Calculated properties

GaGeCN (11-20) surface (space group R3m, no. 160) by r2SCAN meta-GGA -> ionization potential (IP) 5.39 eV
spinel magnesium cobaltite (100) surface, no spin by r2SCAN meta-GGA -> ionization potential (IP) 4.87 eV
Cu2AgPSe4 (010) surface (space group Pmn2_1, no. 31) by r2SCAN meta-GGA -> ionization potential (IP) 5.15 eV
HfPd6O8 (110) surface (space group Fm-3m, no. 225) by r2SCAN meta-GGA -> ionization potential (IP) 5.08 eV
HfGe4S6 (space group P-1), (100) surface by r²SCAN+rVV10 -> ionization potential (IP) 5.24 eV
InSbSe (space group Pnma), (001) surface by r²SCAN+rVV10 -> ionization potential (IP) 5.32 eV
BTe (0001) surface (space group P6_3/mmc, no. 194) by r²SCAN+rVV10 -> ionization potential (IP) 4.84 eV
PdTl2As4Se8 (100) surface (space group C2/c, no. 15) by r²SCAN+rVV10 -> ionization potential (IP) 4.82 eV